{"compound": "Na6P2SbSe7", "space_group": "Cm", "system": "middle pair", "method": "r²SCAN", "calculated largest spacing between adjacent energy levels near the Fermi level [eV]": 0.349, "calculated energy of the lowest unoccupied state relative to the highest occupied state [eV]": 0.349}
{"compound": "tetragonal Sr2NiH5", "space_group": "I4mm, no. 107", "system": "neutral native strontium interstitial, 32 atoms/cell", "method": "AM05", "remark": "doubtful", "net spin magnetic moment per cell [μB]": 1.007}
{"compound": "monoclinic La2NiPtO6", "space_group": "C2/m, no. 12", "system": "aluminum substituting for nickel, site fraction 1/4", "method": "r2SCANh", "remark": "not the ground state; doubtful: the k-mesh, or the interpolation on it, may be too coarse", "calculated energy of the lowest unoccupied state relative to the highest occupied state [eV]": 0.333}
{"compound": "AuCu2Zn", "space_group": "Pmm2", "system": "(110) surface, 8.7 Å film", "method": "MACE-MPA-0 (machine-learned potential)", "surface energy σ [J m⁻²]": 0.8}